When a P-on-O substitution in monoclinic HfO2 (P2_1/c) (O sublattice position coordinated by 3 Hf atoms, mean separation 2.08 Å, total spin magnetization 1 μB (charge state 0), 0 μB (charge state -1)) is calculated with HSE06 (remark: one charge is never the lowest (negative U); the host also self-traps holes; such values missed their lab check), the full width at half maximum of the emission band at 0 K for hole capture at charge -1 is 0.50 eV.